Computed values

| formula | symmetry | case | theory | calculated band gap E_g [eV] | measured |
|---|---|---|---|---|---|
| Al2Se3 | Cc, No. 9 | +2% (001) biaxial strain, out-of-plane dimension fixed | r2SCAN | 2.45 | unstrained Al2Se3 (α, monoclinic, Cc): band gap 3.1 eV |